First-principles data

low-cristobalite SiO2(101) (single-silanol coverage: 4.9 nm⁻²), band of the Hf-C stretch of CH bonded to two C and Hf (mixed with the skeletal bend at CH bonded to two C and Hf; 2 modes per cell) at the reacting site after the step O-H* + HfCp2Me2 → O-Hf(C5H5)2Me* + CH4, supercell cross-section 1.6 nm²
functional: DFT-PBEsol
remark: not checked against measurements; the product may have lower forms; less sure, as it couples to atoms that were held; rough, from few k-points
sum of the two in-plane components of the infrared intensity per cell: 7.5 km/mol